Calculated properties

hydroxylated α-Al2O3(0001) with a bridging OH density of 15.3 nm⁻², band of the O-H stretch of weakly hydrogen-bonded OH bonded to two Al (mixed with the O-H stretch of hydrogen-bonded OH bonded to two Al; one mode per cell) at the reacting site after the step O-H* + SiMe3Cl → O-SiMe3* + HCl, computational cell 1.4 nm² in area by rev-vdW-DF2 (remark: the product may have lower forms) -> bond length averaged over the stretching bonds 0.969 Å
clean Ru(0001), band of the Mo-O stretch of O bonded to Mo and Ru (one mode per cell) at the reacting site after the step MoO2Cl2 → MoOCl2* + O*, computational cell 1.0 nm² in area by r2SCAN+rVV10 (remark: the product may have lower forms) -> bond length averaged over the stretching bonds 1.756 Å, Cartesian interatomic force constant along the bond 31.2 eV/Å²
hydrogen-terminated silicon (100)-(2×1) with one hydrogen atom at each end of every dimer, band of the antisymmetric C-H stretch of CH3 bonded to C (2 modes per cell) at the reacting site after the step Si-H* + Hf(NEtMe)4 → Si-NEtMe* + HfH(NEtMe)3, computational cell 1.2 nm² in area by DFT (PBEsol) (remark: the product may have lower forms) -> bond length averaged over the stretching bonds 1.103 Å
β-Si3N4(0001) with surface densities of 6.0 nm⁻² for NH2 and 6.0 nm⁻² for NH, band of the antisymmetric Si-H stretch of SiH3 bonded to N (one mode per cell) at the reacting site after the step N-H* + SiH3(NiPr2) → N-SiH3* + HNiPr2, computational cell 1.5 nm² in area by rev-vdW-DF2 (remark: the product may have lower forms) -> bond length averaged over the stretching bonds 1.503 Å